At the LDA level, ZrNiSb (P63mc, #186) shows a formation enthalpy of -0.7 eV atom⁻¹.